Calculated properties

formula, symmetry, case, method, remark, spin-up minus spin-down p occupation in the atom's PAW sphere [electrons]
alpha-Al2O3, R-3c, "Au on Al's site, charge +1, spin 1/2, about C1 symmetry, nucleus: O with 3 Al at 1.87 to 2.02 Å and 1 Au at 1.98 Å, 1.98 Å from the atom with the most spin", HSE, -, 0.024
monoclinic gallium oxide, -, "Fe_Ga–Zn_Ga complex, charge +2, spin 3, on the Ga site with 4 O at a mean 1.84 Å and the Ga site with 6 O at a mean 2.00 Å, about C1 symmetry, nucleus: O with 2 Ga at 1.82 to 1.96 Å and 1 Fe at 1.98 Å, 1.98 Å from the atom with the most spin", HSE, the ground state is unsure, 0.135